DFT results

compound  space group  case  functional  remark  phonon thermal conductivity normal to the c-axis at room temperature [W/m-K]  lattice thermal conductivity along the c axis at room temperature [W/m-K]
4H-SiC  P63mc  Er on Si's site, 4H polytype, quasi-cubic (k) Si site, charge -1, no free-carrier scattering, 1e20 defects/cm³  HSE06 (partly with r²SCAN force constants) + T-matrix and Boltzmann transport  the same calculation in r2SCAN missed its lab check on dopants that give free carriers; the defect's scattering is probably a little low; from a small supercell, whose images affect the defect strongly  143  124